[r2SCAN] AlN (aluminum nitride) (space group Fm-3m), Cl_N, 3.7% Cl substitution: net spin moment of the cell = 2 μB, largest spin moment on one atom = 0.262 μB